We ran r2SCAN on Ce$_{Al}$ in w-AlN (q = +1) and found that its cerium–nitrogen distance for the 3 closest nitrogen neighbors is 2.16 Å, its harmonic cerium–nitrogen stretch constant for the 3 closest nitrogen atoms is 10.4 eV/Å², its d(Ce–N) for the 4th nearest N atom is 2.21 Å and its Ce–N stretching force constant for the 4th nearest N atom is 8.3 eV/Å².